When a two-dimensional crystal of ZrSeTe (double layer, interlayer rotation 180°, Te at the Zr top site) is calculated with HSEsol, the theoretical VBM–CBM gap is 0.56 eV.
We ran optB88-vdW on Ba3SrBi2 in Immm and found that its mean density of states in a window of roughly ±0.4 eV centred on E_F is 0.431 states/eV per atom.
When CuAu-I ordered InGaAs2 is calculated with optB88-vdW, the theoretical VBM–CBM gap is 0.00 eV. When Ga0.5In0.5As (alloy) is measured, the band gap is 0.8 eV (polycrystal, 100 K, direct, n = 5e16 to 2.5e18 cm-3, photoconductivity).
We ran HSE06+D3(BJ) on LaCeCl6 in P-6 and found that its highest spin magnetic moment among all atomic sites is 0.980 μ_B.